DFT results

Sb-substituted 3C-SiC (F-43m) at a doping level of 1.8×10²¹ atoms/cm³ (3.7% of C lattice positions) (periodic charge-neutral doping, pristine r2SCAN lattice constants, SOC not included) was studied in HSE06 on r²SCAN geometries (remark: this method missed its lab check), where its optical effective mass of the electrons equals 0.365 m_e and its unscreened plasma energy equals 2.60 eV.

Within TASK on r²SCAN geometries, As-substituted 3C-SiC (F-43m) at a doping level of 3.0×10²¹ atoms/cm³ (6.25% of C lattice positions) (periodic charge-neutral doping, pristine r2SCAN lattice constants, SOC not included) (remark: the same calculation in HSE06 missed its lab check) is found to have an optical effective mass of the electrons of 0.376 m_e and a unscreened plasma energy of 3.33 eV.

Within r2SCAN, P-site-doped InP (F-43m) with 6.1×10²⁰ S atoms per cm³ (3.12% of that sublattice) (periodically repeated neutral impurity, at the pure host's r2SCAN+rVV10 lattice constants, SOC not included) (remark: the same calculation in HSE06 missed its lab check; the sampled k-points may miss some valleys) is found to have an optical effective mass of the electrons of 0.275 m_e and a unscreened plasma energy of 1.75 eV.

InAs (space group F-43m) doped with Sn to 1.1×10²¹ cm⁻³ (6.25% substitution of In) (periodically repeated neutral impurity, at the pure host's r2SCAN+rVV10 lattice constants, SOC not included) was studied in TASK on r²SCAN geometries (remark: the same calculation in HSE06 missed its lab check; the mass is rough, as the band is strongly mixed; the sampled k-points may miss some valleys), where its optical effective mass of the electrons equals 0.285 m_e and its unscreened plasma energy equals 2.32 eV.

monoclinic β-Ga2O3 (C2/m) with 4.17% of the Ga atoms replaced by Sn (1.6×10²¹ cm⁻³) (charge-neutral periodic doping, site bonded to 6 oxygen atoms, cell fixed to the undoped r2SCAN lattice, dopant site symmetry m, no spin-orbit interaction) was studied in HSE06 on r²SCAN geometries (remark: this method missed its lab check), where its optical effective mass of the electrons equals 0.453 m_e and its unscreened plasma energy equals 2.20 eV.

P6_3mc ZnO with a substitutional Ge_Zn concentration of 8.8×10²⁰ cm⁻³ (2.08% of Zn sites) (periodic charge-neutral doping, pristine r2SCAN lattice constants, SOC not included) was studied in r2SCAN (remark: the same calculation in HSE06 missed its lab check), where its optical effective mass of the electrons equals 0.528 m_e and its unscreened plasma energy equals 2.15 eV.

InAs (F-43m) with Si on 1.56% of the In sites (2.8×10²⁰ cm⁻³) (periodic array of neutral dopants, at the undoped r2SCAN+rVV10 lattice, no spin-orbit coupling) was studied in r2SCAN (remark: the same calculation in HSE06 missed its lab check; the sampled k-points may miss some valleys), where its optical effective mass of the electrons equals 0.237 m_e and its unscreened plasma energy equals 1.27 eV.

Bi-doped 3C-SiC (F-43m, 4.5×10²⁰ cm⁻³, 0.926% of C sites substituted) (periodic charge-neutral doping, pristine r2SCAN lattice constants, SOC not included) was studied in TASK on r²SCAN geometries (remark: the same calculation in HSE06 missed its lab check; the mass is rough, as the band is strongly mixed), where its optical effective mass of the electrons equals 0.305 m_e and its unscreened plasma energy equals 1.42 eV.

hydrogen-doped SnO2 (P42/mnm) with [H_O] = 8.6×10²⁰ cm⁻³ (1.56% of that sublattice) (periodic charge-neutral doping, pristine r2SCAN lattice constants, SOC not included) was studied in LAK on r²SCAN geometries (remark: the same calculation in HSE06 missed its lab check), where its optical effective mass of the electrons equals 0.456 m_e and its unscreened plasma energy equals 1.61 eV.

SnO2 (P42/mnm) doped on the Sn site at an atomic ratio Ta/(Ta+Sn) of 4.17% (1.1×10²¹ cm⁻³) (periodic charge-neutral doping, pristine r2SCAN lattice constants, SOC not included) was studied in HSE06 on r²SCAN geometries (remark: this method missed its lab check), where its optical effective mass of the electrons equals 0.392 m_e and its unscreened plasma energy equals 2.01 eV.

Within TASK on r²SCAN geometries, GaAs (space group F-43m) doped with S to 1.4×10²¹ cm⁻³ (6.25% substitution of As) (periodic charge-neutral doping, pristine r2SCAN lattice constants, SOC not included) (remark: the same calculation in HSE06 missed its lab check; the sampled k-points may miss some valleys) is found to have an optical effective mass of the electrons of 0.252 m_e and a unscreened plasma energy of 2.74 eV.

ZnO (P63mc) with H on 6.25% of the O sites (2.6×10²¹ cm⁻³) (periodic array of neutral dopants, at the undoped r2SCAN lattice, site symmetry 3m, no spin-orbit coupling) was studied in HSE06 on r²SCAN geometries (remark: this method missed its lab check; another form is close in energy, and other methods may prefer it; the mass is rough, as the band is strongly mixed), where its optical effective mass of the electrons equals 1.01 m_e and its unscreened plasma energy equals 1.90 eV.